Q: What does PBE give for ScTaPb3Ge (C2)?
A: The average distance between Ge and its 10 nearest neighbours is 3.179 Å and the average distance between Pb and its 10 nearest neighbours is 3.188 Å.